Computed values

We ran scalar-relativistic r2SCAN on a two-atom system of uncharged Ge and Zr in free space (lowest-energy spin-unrestricted solution found) (remark: spin-contaminated, so the true ground state's may differ) and found that its net number of unpaired spins (2.2 Å apart) is 0.00.

We ran HSE06 + one-dimensional multiphonon theory on Si-site Nb (Nb_Si) in beta-silicon nitride (spin state with total moment 0 μB for defect charge -3 and 1 μB for defect charge -4, metastable form of the defect at charge -3) (remark: one charge is never the lowest (negative U); an unsure charge correction; the repulsion is overstated; such values missed their lab check badly, and real capture can be far faster) and found that its direct multiphonon capture cross-section at 300 K (electron capture at charge -3) is 4.7e-23 cm², its direct multiphonon capture cross-section at 450 K (electron capture at charge -3) is 4.1e-22 cm², its direct multiphonon capture coefficient at 300 K (electron capture at charge -3) is 6.5e-16 cm³/s and its activation energy of the capture cross-section near 300 K (electron capture at charge -3) is 0.15 eV.